Calculated properties

With DFT (PBEsol), we obtain for Au3Hg2In3Te8 (No. 81) (at the lattice parameters of Ag3Hg2In3Te8) a calculated bandgap energy of 0.00 eV.